| Crystal | Symmetry | Method | E_onset (direct absorption, α = 1/μm) [eV] | Calculated absorption onset relative to the band gap [eV] | E_onset (direct absorption, α = 10/μm) [eV] | Direct optical absorption coefficient α at λ = 589 nm [per μm] | Limiting efficiency of a 0.5-micrometre-thick solar cell based on the direct absorption spectrum [%] |
|---|---|---|---|---|---|---|---|
| C16H22O10Pb2 | No. 2 | r2SCAN shifted to the HSE06 gap with spin–orbit coupling | 4.21 | 0.02 | 4.67 | 0.00 | 0.0 |
| Rb4HBr2Cl | No. 10 | r2SCAN+rVV10 shifted to the HSE06 gap | 4.84 | 0.16 | 4.99 | 0.00 | 0.0 |